Calculated properties

Ag3Pd3Sn2 (R3m), +2.25% shear strain between [0001] and [1-100] | MACE-MPA-0 (machine-learned potential) | energy relative to the unstrained cell: 0.479 meV/atom | shear stress: 0.386 GPa
PtTl2F6 (P-3m1), +3% uniaxial strain along [1-100] | N12 | reflectance at 589 nm: 14.64 % | refractive index at 589 nm: 2.239 | extinction coefficient at 589 nm: 0.003 | refractive index at 193 nm: 2.493 | extinction coefficient at 193 nm: 1.815
Cd7BeS7Se (R3m) | SevenNet-l3i5 (machine-learned potential) | volume: 25.1 Å³ per atom
Ga2SiSe (I-42d) | GGA-PBEsol | bulk modulus: 62 GPa
Sr2La2ZnW2O12 (R-3), on the lattice of Ba2La2ZnW2O12 | HSE | mean distance to the nearest neighbour: 2.050 Å | mean distance from the Sr site to its 6 nearest neighbours: 2.617 Å
TiV2SSe5 (P3m1) | r2SCAN+SOC | computed band gap: 0.00 eV
Fe2CoMn3 (P2/m) | PBEsol+DMFT (remark: not the ground state) | largest lasting moment of a d shell in the paramagnet: 0.865 μB | largest instantaneous moment of a d shell: 2.204 μB | mass enhancement of the quasiparticles: 1.848
Ba2PbTe3 (P-3m1) | HSE | computed smallest direct gap: 2.302 eV | hole mass (harmonic mean over directions): 0.567 m_e